First-principles data

With LDA+U, we obtain for TaTiO4 (No. 65) a density of states within about 0.2 eV of the Fermi level of 0.463 states/eV per atom, a spin polarisation near the Fermi level of 55.08 % and a largest spin moment on one atom of 0.430 μB. Calculations on FeSe (No. 225) with LDA (remark: not the ground state) yield a density of states within about 0.2 eV of the Fermi level of 1.858 states/eV per atom, a mean Fermi velocity of 2.529 10⁵ m/s, a spin polarisation near the Fermi level of -73.26 % and a largest spin moment on one atom of 2.662 μB. With PBE, we obtain for LuAsSe2Te2 (No. 187) (in the ScAsSe2Te2 lattice) (remark: doubtful) a density of states within about 0.2 eV of the Fermi level of 0.713 states/eV per atom. With LDA, we obtain for GeSi2C2 (No. 160) (under 6 GPa pressure) a density of states within about 0.2 eV of the Fermi level of 0.205 states/eV per atom. Calculations on Ga3N2As (No. 156) (biaxially strained by +1% in the (0001) plane) with r2SCAN yield a density of states within about 0.2 eV of the Fermi level of 0.080 states/eV per atom, an energy relative to the unstrained cell of 2.381 meV/atom and a mean in-plane stress, positive in tension of 2.589 GPa. Calculations on Ta6GeSi (No. 200) (biaxially strained by -2% in the (001) plane) with LDA yield a density of states within about 0.2 eV of the Fermi level of 1.003 states/eV per atom. With PBE, we obtain for VTi2Hf2N5 (No. 166) (ε_[11-20] = -4.5%, uniaxial) a density of states within about 0.2 eV of the Fermi level of 0.448 states/eV per atom, an energy relative to the unstrained cell of 28.20 meV/atom and a uniaxial stress, positive in tension of -19.88 GPa. Calculations on Cu (Fm-3m) with PBEsol yield a density of states within about 0.2 eV of the Fermi level of 0.297 states/eV per atom, a mean Fermi velocity of 10.96 10⁵ m/s, a shear modulus (Hill average) of 58.58 GPa, a Young's modulus (Hill average) of 157.1 GPa, an elastic constant C11 of 204.4 GPa and an elastic constant C12 of 144.6 GPa. In experiments on it, the shear modulus is 48.3 GPa (fcc), the Young's modulus is 117 GPa (hard temper), the C11 is 170 GPa (fcc) and the C12 is 121 GPa (single crystal, 300 K). Calculations on antifluorite PbMg2 (biaxially strained by -1.5% in the (001) plane) with LDA (remark: doubtful: the k-mesh, or the interpolation on it, may be too coarse) yield a density of states within about 0.2 eV of the Fermi level of 0.111 states/eV per atom. With TPSS, we obtain for HfTaC2 (No. 166) a density of states within about 0.2 eV of the Fermi level of 0.272 states/eV per atom and a mean Fermi velocity of 7.611 10⁵ m/s. With r2SCAN, we obtain for NiCuMg (P3m1) a density of states within about 0.2 eV of the Fermi level of 0.601 states/eV per atom. Calculations on Mn2Se3 (No. 148) with PBEsol yield a density of states within about 0.2 eV of the Fermi level of 0.628 states/eV per atom and a largest spin moment on one atom of 2.521 μB. With PBEsol, we obtain for RuMgP2 (No. 160) (under 2 GPa pressure) a density of states within about 0.2 eV of the Fermi level of 0.841 states/eV per atom and a mean Fermi velocity of 3.504 10⁵ m/s. Calculations on Mn3Fe (No. 221) with AM05 (remark: doubtful) yield a density of states within about 0.2 eV of the Fermi level of 1.457 states/eV per atom and a mean Fermi velocity of 3.108 10⁵ m/s. With PBEsol, we obtain for TiZr3N4 (No. 166) (biaxially strained by -3% in the (0001) plane) a density of states within about 0.2 eV of the Fermi level of 0.318 states/eV per atom, an energy relative to the unstrained cell of 31.21 meV/atom and a mean in-plane stress, positive in tension of -15.53 GPa. Calculations on Hg2SrCd (No. 225) with PBE+rVV10L yield a density of states within about 0.2 eV of the Fermi level of 0.507 states/eV per atom and a mean Fermi velocity of 8.460 10⁵ m/s. With r2SCAN, we obtain for In2Ag (No. 160) (ε_[11-20] = +1.5%, uniaxial) (remark: doubtful: the cells may differ in a second way, such as a distortion that only some of them made, so their differences needn't come from the stated change) a density of states within about 0.2 eV of the Fermi level of 0.364 states/eV per atom. With PBE, we obtain for Zn2HfBa (No. 123) (ε_[110] = -2%, uniaxial) a density of states within about 0.2 eV of the Fermi level of 0.596 states/eV per atom, a mean Fermi velocity of 4.202 10⁵ m/s, an energy relative to the unstrained cell of 2.312 meV/atom and a uniaxial stress, positive in tension of -1.511 GPa. Calculations on Pt2Co3Fe3 (No. 47) with vdW-DF-cx yield a density of states within about 0.2 eV of the Fermi level of 1.078 states/eV per atom, a spin polarisation near the Fermi level of -43.77 % and a largest spin moment on one atom of 2.692 μB. Calculations on fluorite-type CoSi2 (Fm-3m) with PBE yield a density of states within about 0.2 eV of the Fermi level of 0.354 states/eV per atom and a mean Fermi velocity of 7.290 10⁵ m/s. With PBEsol, we obtain for AuY (No. 221) (in the YCu lattice) a density of states within about 0.2 eV of the Fermi level of 0.627 states/eV per atom and a mean Fermi velocity of 6.291 10⁵ m/s. Calculations on ZnGeSn2N4 (No. 82) (biaxially strained by -2.4% in the (001) plane) with PBEsol yield a density of states within about 0.2 eV of the Fermi level of 0.225 states/eV per atom, an energy relative to the unstrained cell of 7.153 meV/atom and a mean in-plane stress, positive in tension of -3.147 GPa. With PBEsol+SOC, we obtain for a 2D sheet of Mo3TaS8 (in the TaMo3Se8 lattice) a density of states within about 0.2 eV of the Fermi level of 0.235 states/eV per atom. Calculations on NbBiBa2O6 (No. 123) with PBE yield a density of states within about 0.2 eV of the Fermi level of 0.119 states/eV per atom.